Simulation summary

the gas-phase reaction BCl3(NMe3) → BCl3 + NMe3 was studied in ωB97M-V//PBE0-D3(BJ) (remark: this method missed its lab check), where its bond dissociation enthalpy (BDE) at 298 K equals 131.6 kJ/mol, its reaction Gibbs free energy at 298 K and 1 bar equals 77 kJ/mol, its reaction Gibbs free energy at 500 K and 1 bar equals 40 kJ/mol and its reaction Gibbs free energy at 700 K and 1 bar equals 4 kJ/mol.
An H atom (of a hydroxyl; nearest O at 0.992 and 1.80 Å; its O has Ga at 1.92 Å (which has 4 O), In at 2.21 Å (5 O)) at interstitial H (charge -1; as a hydroxyl; nearest metals Ga at 2.5 Å, Zn at 2.7 Å, In at 2.8 Å, In at 3.1 Å and In at 3.1 Å) in InGaZnO₄ (amorphous, low density, 4.75 g/cm³) was studied in HSE06 on r2SCAN geometries (remark: such values missed their lab check, which had only other elements; a learned potential made the glass; metals trap two of the electrons, and in HSE06 such forms are almost never as stable as charge +1; includes a lasting rearrangement of the glass), where its quadrupolar coupling C_Q(²H) equals 0.216 MHz and its EFG tensor asymmetry equals 0.09.
Within harmonic transition-state theory on r2SCAN+rVV10//rev-vdW-DF2, the reaction Ru(Me-amd)(CO)2* → Ru(Me-amd)(CO)* + CO* on Ru/Si-terminated CsCl-type RuSi(110) (Me-amd: N,N'-dimethylacetamidinate) (remark: the same calculation in rev-vdW-DF2 missed its lab check on barriers) is found to have a log₁₀ of the forward rate constant kf (s⁻¹) at 200 °C of 5.2, a log₁₀ of the forward rate constant kf (s⁻¹) at 300 °C of 6.9, a log₁₀ of the forward rate constant kf (s⁻¹) at 400 °C of 8.0 and a 300 °C reverse rate constant per site at unit coverages, log10(k/s⁻¹) of 4.6.
Within HISS, a substitutional Cr impurity (Cr_Ge) in diamond-cubic Ge in #227 (net spin 2 μB at charge 0 and 3 μB at charge -1) (remark: may be a broken-symmetry spin state; this method missed its lab check) is found to have an acceptor ionization energy (0/1−) of 0.45 eV and a (0/1−) CTL below the CBM of 0.61 eV. Experiment gives Ge (Fd-3m) a defect level above the valence band of 0.12 eV (for Cr, 300 K, acceptor).